DFT results

We ran HISS on interstitial C near the interface of SiO<sub>2</sub> on the polar faces of 4H-SiC (6.1 Å into the 4H-SiC from interface 2, the C face, (000-1), of 4H-SiC against SiO2, bonded to 1 C + 2 Si at charge +2, bonded to 4 Si at charge -2) (remark: one site in one model; a lower state of another sort isn't counted; the defect moves or rebonds away from this site; the same calculation in HSE06 missed its lab check) and found that its position of the 0/-1 charge transition level relative to the valence-band maximum of 4H-SiC is 3.06 eV and its position of the -1/-2 charge transition level relative to the valence-band maximum of 4H-SiC is 3.15 eV.